| Crystal | Functional | Remark | Result |
|---|---|---|---|
| palladium (111) deposited on Ge₄As₂Te₇ (0001) | r2SCAN+rVV10 | this method failed a lab check: work of separation | work of separation 1.98 J/m2 |
| Hf₃Te₂ (001) deposited on fcc cobalt (100) | r2SCAN+rVV10 | - | work of separation 1.10 J/m2; shortest interfacial contact distance 2.67 Å; work function difference (Hf₃Te₂ minus Co) -0.47 eV |
| nickel monoaluminide (110) deposited on hafnium (10-11) | r2SCAN+rVV10 | - | work of separation 3.74 J/m2; shortest interfacial contact distance 2.47 Å; work function difference (NiAl minus Hf) 0.91 eV |
| I4/m Ti5Te4(100) on F-43m GaSb(110) | r2SCAN+rVV10 | this method failed a lab check: work of separation | work of separation 0.35 J/m2 |
| YbPd (111) deposited on GST (0001) | r2SCAN+rVV10 | this method failed a lab check: work of separation | work of separation 1.66 J/m2 |
| P42/nmc ZrO2(100) on P-4m2 AlInAs2(100) [zincblende (110)] | r2SCAN+rVV10 | - | work of separation 1.20 J/m2; shortest interfacial contact distance 1.72 Å; interfacial dipole shift -2.50 eV |
| aluminum fluoride (11−20) (rhombohedral trifluoride structure)–nickel (111) interface | r2SCAN+rVV10 | this method failed a lab check: a work of adhesion's change between two substrates | work of separation 0.30 J/m2; work of adhesion (limited to the metal's work of cohesion) 0.30 J/m2; contact angle 151 degrees |
| P63/mmc WS2(0001) on Cmce KO(111) | r2SCAN+rVV10 | - | work of separation 0.32 J/m2; shortest interfacial contact distance 3.09 Å; interfacial dipole shift 2.19 eV |